Simulation summary

MoN (space group P-62m, #189) / DFT (LDA) / average DOS within approximately ±0.2 eV of the Fermi level: 0.814 states/eV per atom